PBEsol gives PtNi3(100) surface [I4/mmm] (5.4 Å slab) a density of states within about 0.2 eV of the Fermi level of 1.583 states/eV per atom, a spin polarisation near the Fermi level of -64.34 % and a largest spin moment on one atom of 0.837 μB.
HSE06 gives the (110) surface of IrIn3 [Pnma] (13.9 Å film) a density of states within about 0.2 eV of the Fermi level of 0.284 states/eV per atom.
PBEsol gives the (10-10) surface of Ti3Ni3Ge2Si [P-62m] (21.3 Å film) a density of states within about 0.2 eV of the Fermi level of 0.787 states/eV per atom.
PBEsol predicts that a (001) surface slab of Fe2Ir5Ni2 (roughly 11 angstroms thick, using the ordered phase's crystallographic axes) (remark: not the ground state) has a density of states within about 0.2 eV of the Fermi level of 1.226 states/eV per atom, a spin polarisation near the Fermi level of -0.32 % and a largest spin moment on one atom of 2.870 μB.
MS0 gives Zr2TiSe3Te3 [Cm] a density of states within about 0.2 eV of the Fermi level of 0.174 states/eV per atom.
vdW-DF3-opt2 predicts that AgCu3(100) surface [P4/nmm] (8.2 Å slab) has a density of states within about 0.2 eV of the Fermi level of 0.329 states/eV per atom.
r2SCAN gives U2Ru2Sn(100) surface [P4/mbm] (7.5 Å slab) a density of states within about 0.2 eV of the Fermi level of 1.611 states/eV per atom.
r²SCAN+rVV10 gives LaPt2Ge [Cmcm] a density of states within about 0.2 eV of the Fermi level of 0.644 states/eV per atom.
HSE06 gives Ag3Ga2(10-11) surface [R-3] (12.0 Å slab) (remark: doubtful) a density of states within about 0.2 eV of the Fermi level of 0.247 states/eV per atom.
PBEsol predicts that HfAu2Al(10-10) surface [P63/mmc] (7.6 Å slab) (remark: doubtful) has a density of states within about 0.2 eV of the Fermi level of 0.545 states/eV per atom.
mBEEF gives the (110) surface of Zr2Pt3Si4 [Cmce] (10.1 Å film) a density of states within about 0.2 eV of the Fermi level of 0.321 states/eV per atom.
BLYP gives BaMg3La2 [P4/mmm] a density of states within about 0.2 eV of the Fermi level of 0.978 states/eV per atom.
r2SCAN predicts that the (10-11) surface of Ag2Al3 [R-3m] (5.1 Å film) has a density of states within about 0.2 eV of the Fermi level of 0.265 states/eV per atom.
r²SCAN+SOC gives the (110) surface of Heusler ZrNi2Ga [Fm-3m] (10.7 Å film) a density of states within about 0.2 eV of the Fermi level of 0.617 states/eV per atom.
PBEsol predicts that SrPdCuGe2(100) surface [I-4m2] (6.5 Å slab) has a density of states within about 0.2 eV of the Fermi level of 0.664 states/eV per atom.
HSE06 predicts that La3Pt3P2(001) surface [Cmcm] (7.7 Å slab) has a density of states within about 0.2 eV of the Fermi level of 0.467 states/eV per atom.
LDA gives TaW3 [Immm] a density of states within about 0.2 eV of the Fermi level of 0.378 states/eV per atom and a mean Fermi velocity of 7.861 10⁵ m/s.
LDA gives MgCuZn2Se4(100) surface [I-42m] (14.0 Å slab) a density of states within about 0.2 eV of the Fermi level of 0.348 states/eV per atom.
r2SCAN gives CsCl-type NpAs [Pm-3m] a density of states within about 0.2 eV of the Fermi level of 1.065 states/eV per atom, a mean Fermi velocity of 3.715 10⁵ m/s, a spin polarisation near the Fermi level of 87.32 % and a largest spin moment on one atom of 3.897 μB. Experiment gives NpAs (Fm-3m) an ordered moment of 2.5 μB (for Np, 4.2 K).
optPBE-vdW predicts that PdAu4Ag4(001) surface [I4/mmm] (8.0 Å slab) (remark: doubtful: the k-mesh, or the interpolation on it, may be too coarse) has a density of states within about 0.2 eV of the Fermi level of 0.318 states/eV per atom.
r²SCAN+rVV10 predicts that CrCo [Pmma] has a density of states within about 0.2 eV of the Fermi level of 1.037 states/eV per atom and a mean Fermi velocity of 3.141 10⁵ m/s.
vdW-DF3-opt1 predicts that CoSn8 [P-62m] has a density of states within about 0.2 eV of the Fermi level of 0.537 states/eV per atom.
HSE06 gives Ni2GaSi(110) surface [P4/mmm] (3.9 Å slab) a density of states within about 0.2 eV of the Fermi level of 0.295 states/eV per atom.
rVV10 predicts that a sheet of V2CrS6 [C2/m] (2 layers) has a density of states within about 0.2 eV of the Fermi level of 0.508 states/eV per atom, a spin polarisation near the Fermi level of -40.86 % and a largest spin moment on one atom of 2.038 μB.
HSE06 gives Ir2Zn2B [P4/mbm] a density of states within about 0.2 eV of the Fermi level of 0.310 states/eV per atom.
HSE06 gives CaAu2Zn5(100) surface [Immm] (9.5 Å slab) a density of states within about 0.2 eV of the Fermi level of 0.384 states/eV per atom.
r2SCAN predicts that Mg5Hf3(110) surface [P4/mmm] (8.8 Å slab) has a density of states within about 0.2 eV of the Fermi level of 0.749 states/eV per atom.
HSE06 predicts that a (100) film of Fe2Pd3Ni (about 12 Å thick ({112} on the underlying tetragonal axes)) has a density of states within about 0.2 eV of the Fermi level of 0.311 states/eV per atom, a spin polarisation near the Fermi level of -44.30 % and a largest spin moment on one atom of 3.614 μB.
r²SCAN+SOC predicts that CaMgIn(100) surface [Pnma] (7.7 Å slab) has a density of states within about 0.2 eV of the Fermi level of 0.542 states/eV per atom.
r2SCAN gives a (001) surface slab of Ti2As (t ≈ 14 Å, outermost Ti atoms replaced with Zr) a density of states within about 0.2 eV of the Fermi level of 0.893 states/eV per atom.
HSE06 predicts that In3Sn(111) surface [Pm-3m] (5.4 Å slab) (remark: doubtful) has a density of states within about 0.2 eV of the Fermi level of 0.338 states/eV per atom.
HSE06 predicts that Ti2CrZn [P4/mmm] has a density of states within about 0.2 eV of the Fermi level of 0.644 states/eV per atom and a mean Fermi velocity of 3.391 10⁵ m/s.